Crystal, Symmetry, Case, Method, Remark, Result
Sc2AsPO8, I-4m2, -, PBEsol, -, hole conductivity effective mass (directional harmonic mean) 3.043 m_0; Hill shear modulus 75.59 GPa; Hill Young's modulus E_H 195.9 GPa; maximum zone-centre phonon frequency ω_max of the modelled cell 1029 cm-1; mixing energy relative to ScPO4 and ScAsO4 in the I41/amd structure 6.302 meV/atom; VRH Poisson's ratio 0.296
monoclinic Sn2PtSSe5, "Cm, no. 8", "ultrathin sheet, 2 layers", r²SCAN+D3(BJ), doubtful, hole conductivity effective mass (directional harmonic mean) 1.574 m_0
rhombohedral ScIn2GaO6, "R3, no. 146", -, WC, doubtful, hole conductivity effective mass (directional harmonic mean) 1.691 m_0
rhombohedral ScHgGaO4, "R3m, no. 160", -, LDA, doubtful, hole conductivity effective mass (directional harmonic mean) 1.439 m_0
triclinic TaNb5O15, "P1, no. 1", -, r²SCAN, -, hole conductivity effective mass (directional harmonic mean) 2.001 m_0; mixing energy relative to Ta2O5 and Nb2O5 in the Cm structure -1.978 meV/atom
orthorhombic Al2Sc4InGaN8, "Cmmm, no. 65", -, PBEsol, -, hole conductivity effective mass (directional harmonic mean) 0.282 m_0; mixing energy relative to AlSc2InN4 and AlSc2GaN4 in the I4/mmm structure -7.157 meV/atom
Hf2NiPtGe2, P-4m2, -, r²SCAN, -, hole conductivity effective mass (directional harmonic mean) 0.428 m_0
monoclinic SrCaZn4P4, "C2/m, no. 12", -, PBEsol, -, hole conductivity effective mass (directional harmonic mean) 0.213 m_0; Hill shear modulus 46.15 GPa; Hill Young's modulus E_H 114.3 GPa; maximum zone-centre phonon frequency ω_max of the modelled cell 320.6 cm-1; mixing energy relative to CaZn2P2 and SrZn2P2 in the P-3m1 structure 5.331 meV/atom; VRH Poisson's ratio 0.238
CdI2-type tin diselenide, -, "ultrathin sheet, 4 layers", r²SCAN+rVV10, -, hole conductivity effective mass (directional harmonic mean) 0.387 m_0
monoclinic ordered Cd0.5Hg0.5Cl2, "C2/m, no. 12", -, LDA, -, hole conductivity effective mass (directional harmonic mean) 1.208 m_0
CdI2-type hafnium diselenide, -, "ultrathin sheet, 3 layers", GLLB-SC, -, hole conductivity effective mass (directional harmonic mean) 0.221 m_0
Sn3S2Se4, R3, "sheet, 2 layers", PBE+D3(BJ), -, hole conductivity effective mass (directional harmonic mean) 0.419 m_0
monoclinic AlNbN2Br2, "Pm, no. 6", -, PBE+D3(BJ), doubtful, hole conductivity effective mass (directional harmonic mean) 0.513 m_0
Ga2Al2SbAs3, Pm, -, LDA, -, hole conductivity effective mass (directional harmonic mean) 0.117 m_0; mixing energy relative to GaAlSb2 and GaAlAs2 in the R3m structure 15.66 meV/atom
rhombohedral BiSbI6, "R3, no. 146", -, PBE+D3(BJ), -, hole conductivity effective mass (directional harmonic mean) 1.346 m_0; Hill shear modulus 7.97 GPa; Hill Young's modulus E_H 20.19 GPa; single-crystal elastic constant C11 28.26 GPa; single-crystal elastic constant C12 9.19 GPa
Sc2AlN3, Cmcm, -, PBEsol, doubtful: the gap is so narrow that the bands may be inverted, hole conductivity effective mass (directional harmonic mean) 0.406 m_0